Calculated properties

Calculations on monoclinic Mg$_3$ZnO$_4$ (space group C2/m, no. 12) with rigid-ion Morse (force field) yield a mean atomic volume of 9.4 A^3/atom.